Computed values

Zn7S4Te3 (R3m) by LDA (remark: doubtful: it includes the strain energy of another functional's geometry) → formation energy -0.6 eV per atom
CaS (R3m) by sX-LDA → calculated smallest direct gap 3.856 eV [experiment: CaS (NaCl structure, Fm-3m): smallest direct gap = 5.34 eV (2 K, at X)]
Tl$_{2}$PdCl$_{3}$Br (Amm2), -1.6% uniaxial deformation along [001] by MACE-MPA-0 (machine-learned potential) → volume 35 Å³ per atom
Ir$_{2}$ZnGa (P4/mmm), keeping the Ir$_{2}$ZnAl lattice by HSE06 → density of states within about 0.2 eV of the Fermi level 0.180 states/eV per atom, mean Fermi velocity 11.44 10⁵ m/s
YAg$_{2}$In (Fm$\bar{3}$m) by PBEsol → formation energy -0.4 eV per atom
ZnHfSiO$_{5}$ (C2/c) by r2SCAN → volume 13 Å³ per atom
InAuI$_{2}$ (C2/m), +1% uniaxial deformation along [100] by r2SCAN → lattice constant a 10.76 Å, lattice constant b 6.162 Å, lattice constant c 5.874 Å, density 5.829 g/cm³, mean distance to the nearest neighbour 2.684 Å, shortest distance from Au to its first shell of neighbours 2.599 Å
HfZrB4 (Pmmm), 1 + 1 superlattice by PBEsol → volume 10 Å³ per atom